{"compound": "In-Ga-Zn oxide (amorphous, 2:1:2 metal atomic ratio)", "system": "O atom (bonded to 1 In and 3 Zn; 3.69 Å from the defect) at interstitial H (charge -1; as a hydroxyl; nearest metals Zn at 2.4 Å, In at 2.5 Å, Zn at 2.7 Å, Zn at 2.7 Å and In at 2.9 Å)", "method": "r2SCAN", "remark": "such values missed their lab check; a learned potential made the glass; metals trap two of the electrons, and in HSE06 such forms are almost never as stable as charge +1; includes a lasting rearrangement of the glass", "¹⁷O C_Q [MHz]": -2.35, "EFG asymmetry parameter η": 0.46}